- rutile SnO2, Sn-site Y (Y_Sn), charge +1, spin 1, about C2v symmetry, nucleus: Sn with 6 O at 2.04 to 2.09 Å, 3.66 Å from the atom with the most spin, mean of 4 alike: PBEsol on HSE06 geometries (remark: not a gapped ground state in this method; the isotropic part lacks core polarization) isotropic ¹¹⁹Sn hyperfine coupling a 18.4 MHz, axial ¹¹⁹Sn hyperfine coupling b (A∥ = a + 2b) -0.50 MHz
- bixbyite In2O3 in Ia-3, cubic, Mg–Sn defect pair (Mg_In–Sn_In), charge +1, spin 1/2, on the In site with 6 O at a mean 2.18 Å and the In site with 6 O at a mean 2.19 Å, about C1 symmetry, nucleus: Sn with 6 O at 2.06 to 2.10 Å, part of the defect, 5.13 Å from the atom with the most spin: HSE06 (remark: the isotropic part lacks core polarization) isotropic ¹¹⁹Sn hyperfine coupling a 3.54 MHz, axial ¹¹⁹Sn hyperfine coupling b (A∥ = a + 2b) -0.27 MHz
- c-Si, Sn–Te defect pair (Sn_Si–Te_Si), charge +1, spin 1/2, about C3v symmetry, nucleus: Sn with 3 Si at 2.51 to 2.52 Å and 1 Te at 2.83 Å, part of the defect, 4.35 Å from the atom with the most spin: r2SCAN on HSE06 geometries (remark: probably depends on the cell's size; the isotropic part lacks core polarization) isotropic ¹¹⁹Sn hyperfine coupling a 13.6 MHz, axial ¹¹⁹Sn hyperfine coupling b (A∥ = a + 2b) -29.9 MHz
- alpha-quartz SiO2 in P3221, S on O's site next to Sn on Si's site, charge +1, spin 1/2, about C1 symmetry, nucleus: Sn with 3 O at 1.88 to 1.91 Å and 1 S at 2.45 Å, part of the defect, 2.45 Å from the atom with the most spin: DD-PBE0 on HSE06 geometries (remark: the isotropic part lacks core polarization) isotropic ¹¹⁹Sn hyperfine coupling a 172 MHz, axial ¹¹⁹Sn hyperfine coupling b (A∥ = a + 2b) 11.2 MHz
- beta-Ga2O3, Sn–vacancy defect pair (Sn_Ga–v_Ga), charge 0, spin 1, on the Ga site with 4 O at a mean 1.84 Å and the Ga site with 4 O at a mean 1.84 Å, about C2h symmetry, nucleus: Sn with 6 O at 2.03 to 2.06 Å, part of the defect, 3.68 Å from the atom with the most spin: HSE06 (remark: the isotropic part lacks core polarization) isotropic ¹¹⁹Sn hyperfine coupling a 3.27 MHz, axial ¹¹⁹Sn hyperfine coupling b (A∥ = a + 2b) -0.59 MHz